Computed values

At the GGA-PBEsol level, TaIr3 in I4/mmm shows a lowest zone-center optical phonon frequency (negative if imaginary) of 105.4 1/cm.
According to GGA-PBEsol, Zr3Ge in Pm-3n has a calculated VBM–CBM gap of 0.0 eV. Experiment gives Zr3Ge (tP32 (Ti3P), P42/n) a band gap of 0 eV (a metal, no gap).
At the MACE-MPA-0 (machine-learned potential) level, Ta₃FePd in Cmme, orthorhombic shows a modulus of rigidity (Hill average) of 63.73 GPa, a polycrystalline Young's modulus (Hill) of 173.4 GPa, a Poisson's ratio (Hill) of 0.360, a v_L (polycrystal) of 4.491 km/s, a transverse elastic wave velocity in the polycrystal of 2.100 km/s and a Debye temperature from elastic constants of 278.2 K.
At the GGA-PBEsol level, LiIrSe₂ in P3̄m1, trigonal (external pressure of 4 GPa) shows a modulus of rigidity (Hill average) of 50.08 GPa, a polycrystalline Young's modulus (Hill) of 126.1 GPa, an elastic stiffness coefficient c11 of 202.0 GPa, an elastic stiffness coefficient c12 of 78.02 GPa and an elastic stiffness coefficient c13 of 51.80 GPa.